Computed values

β-Si3N4(0001) with surface densities of 6.0 nm⁻² for NH2 and 6.0 nm⁻² for NH, band of the twist of CH2 bonded to C and Si (mixed with the rock of CH3 bonded to C; one mode per cell) at the reacting site after the step N-H* + Si(nPr)(OMe)3 → N-Si(nPr)(OMe)2* + MeOH, A_cell = 1.5 nm² | rev-vdW-DF2 (remark: not checked against measurements; the product may have lower forms) | infrared intensity (per cell, field normal to the surface): 11 km/mol
fluorinated monoclinic HfO2(001) (7.6 bridging fluorine atoms per square nanometre), modified by replacement of O with 2 fluorine atoms, 0.9 per square nanometre, recoil ejection of HfF3 from the surface, whole HfF3 group kicked away from the surface along its normal, ligands shared with neighbours included, 4 Hf-O and 3 F-Hf surface bonds, Hf 2.30 Å below the topmost atom, 1.06 nm² slab cell at 0 K | r2SCAN | mean Bader charge of the O bonded to it (before the kick): -1.31 e